Calculated properties

We ran transition-state theory on optB88-vdW//r2SCAN+rVV10 on the reaction C2F3O2* + H* → CF3COOH at a full inhibitor layer of CF3COOH (bound by CF3COOH + OH* → C2O2F3* + H2O; 3.4 per nm²) on a-SiO$_2$ (4.1 OH/nm²) (slab cell with a surface area of 1.45 nm²) (remark: r2SCAN+rVV10 missed its lab check on layers' densities and losses; a lower path may exist; one patch of a glass that a learned potential made; the adsorbed product is no minimum; the loss may only thin the layer; the products lie above the transition state; the slab has a lower form) and found that its log10(r$_{net}$ / s⁻¹) per site at 150 °C, competing reactions neglected is 3.5, its log10(r$_{net}$ / s⁻¹) per site at 250 °C, competing reactions neglected is 6.3, its log10(r$_{net}$ / s⁻¹) per site at 350 °C, competing reactions neglected is 8.0 and its log10(r$_{net}$ / s⁻¹) per site at 450 °C, competing reactions neglected is 8.9. We ran transition-state theory on r2SCAN+rVV10 on the reaction Mo(cht)(CO)3 → Mo(cht)(CO)2* + CO (Mo(cht)(CO)3 = tricarbonyl(cycloheptatriene)molybdenum) at a full inhibitor layer of acetylacetone (enol) (bound by Hacac + OH* → C5H7O2* + H2O; 3.6 per nm²), less one molecule per cell, on a-Al$_2$O$_3$ (7.2 OH/nm²) (lateral cell area 1.11 nm², under 10 Pa of gas) (remark: not checked against measurements; a lower path may exist; an unconfirmed saddle; one patch of a glass that a learned potential made; the slab has a lower form; with estimated vibrations) and found that its log10(r$_{net}$ / s⁻¹) per site at 150 °C, competing reactions neglected is -27.0, its log10(r$_{net}$ / s⁻¹) per site at 250 °C, competing reactions neglected is -22.2 and its log10(r$_{net}$ / s⁻¹) per site at 350 °C, competing reactions neglected is -19.0. When the reaction [C5H9O2]* + HfCp(NMe2)3 → NMe2* + [C5H9O2]Hf(C5H5)(NMe2)2 (HfCp(NMe2)3 = (cyclopentadienyl)tris(dimethylamido)hafnium) at a full inhibitor layer of pivalic acid (bound by tBuCOOH + NH2* → C5H9O2* + NH3; 3.4 per nm²), less one molecule per cell, on a-Si$_3$N$_4$ with 4.3 NH$_2$/nm² and 4.3 NH/nm² (lateral cell area 1.16 nm², under 10 Pa of gas) is calculated with transition-state theory on rev-vdW-DF2//r2SCAN+rVV10 (remark: not checked against measurements; from a constrained structure, not a true saddle; its edge-sharing tetrahedra may be unusually reactive; one patch of a glass that a learned potential made; the final products' energy is unknown; the slab has a lower form; with estimated vibrations), the log10(r$_{net}$ / s⁻¹) per site at 150 °C, competing reactions neglected is -50.7, the log10(r$_{net}$ / s⁻¹) per site at 250 °C, competing reactions neglected is -41.8 and the log10(r$_{net}$ / s⁻¹) per site at 350 °C, competing reactions neglected is -35.8. When the reaction Hf(NMe2)4 → C8H23HfN4* + H* (by C-H scission; Hf(NMe2)4 = tetrakis(dimethylamido)hafnium) at a full inhibitor layer of ethanethiol (bound by EtSH → C2H5S* + ½ H2; 6.1 per nm²), less one molecule per cell, on bare W(110) (1.48 nm² cell, gas at 10 Pa) is calculated with transition-state theory on optB88-vdW//r2SCAN+rVV10 (remark: not checked against measurements; assumes that the H is carried off; the inhibitors move aside, over an unknown barrier; with estimated vibrations), the log10(r$_{net}$ / s⁻¹) per site at 150 °C, competing reactions neglected is -9.0, the log10(r$_{net}$ / s⁻¹) per site at 250 °C, competing reactions neglected is -8.6 and the log10(r$_{net}$ / s⁻¹) per site at 350 °C, competing reactions neglected is -8.3. We ran transition-state theory on r2SCAN+rVV10 on the reaction Ru(tmm)(CO)3 → C7H5O3Ru* + H* (by C-H scission; Ru(tmm)(CO)3 = tricarbonyl(trimethylenemethane)ruthenium) at a full inhibitor layer of hexanethiol (bound by HexSH → C6H13S* + ½ H2; 5.7 per nm²) on clean ruthenium (0001) surface (lateral cell area 1.57 nm², under 10 Pa of gas) (remark: not checked against measurements; from a constrained structure, not a true saddle; the final products' energy is unknown; the inhibitors move aside, over an unknown barrier; with estimated vibrations) and found that its log10(r$_{net}$ / s⁻¹) per site at 150 °C, competing reactions neglected is -40.6, its log10(r$_{net}$ / s⁻¹) per site at 250 °C, competing reactions neglected is -33.1 and its log10(r$_{net}$ / s⁻¹) per site at 350 °C, competing reactions neglected is -28.0.